- Cl substituting for Ru at the Σ3 (112)[1-10] symmetric tilt grain boundary in RuAl with the CsCl structure, one solute atom per 0.87 nm²: RPBE (remark: not checked against measurements) energy change on moving the solute from a substitutional site in bulk RuAl to the most stable segregation site -0.83 eV